DFT results

rVV10 predicts that RhAuCu2 [P4/mmm] (remark: doubtful: it includes the strain energy of another functional's geometry) has an enthalpy of formation of 0.08 eV per atom.